Simulation summary

[CCSD(T)//ωB97X-D3(BJ)] dissociative electron capture by gaseous Se(CF3)Cl to give Se(CF3)⁻ and atomic chlorine (remark: not checked against measurements): thermochemical threshold energy at 0 K = -0.40 eV
[CCSD(T)//ωB97X-D3(BJ)] gas-phase dissociative electron attachment e⁻ + Se(OH)(OEt) → Se(OH)⁻ + OEt (remark: not checked against measurements; a structure keeps a stray imaginary mode): thermochemical threshold energy at 0 K = 0.74 eV
[CCSD(T)//ωB97X-D3(BJ)] gas-phase ion-pair formation e⁻ + Hmmp → CH3OCH2C(CH3)OH⁺ + CH3⁻ + e⁻, parent molecule: 1-methoxy-2-methyl-2-propanol (remark: not checked against measurements): thermochemical threshold energy at 0 K = 9.57 eV
[PBE0-D3(BJ)//ωB97X-D3(BJ)] the gas-phase dissociative ionization e⁻ + C6H5I → Ph + I⁺ + 2 e⁻, parent molecule: iodobenzene: thermochemical threshold energy at 0 K = 13.22 eV
[r2SCAN-D4//ωB97X-D3(BJ)] gas-phase dissociative ionization e⁻ + SnEtCl2 → SnEtCl⁺ + Cl + 2 e⁻ (remark: not checked against measurements): thermochemical threshold energy at 0 K = 10.73 eV
[ωB97M-V//ωB97X-D3(BJ)] the gas-phase dissociative ionization e⁻ + TiF3(NH3) → TiF3 + NH3⁺ + 2 e⁻ (remark: not checked against measurements): thermochemical threshold energy at 0 K = 11.14 eV
[r2SCAN-D4//ωB97X-D3(BJ)] the gas-phase ion-pair formation e⁻ + AlMe2(NiPr2) → AlMe2⁻ + NiPr2⁺ (rearranged) + e⁻ (remark: not checked against measurements): thermochemical threshold energy at 0 K = 8.21 eV
[PBE0-D3(BJ)//ωB97X-D3(BJ)] gas-phase dissociative ionization e⁻ + RuCpEt(CO)2 → RuCpEt(CO) + CO⁺ + 2 e⁻ (remark: not checked against measurements): thermochemical threshold energy at 0 K = 15.62 eV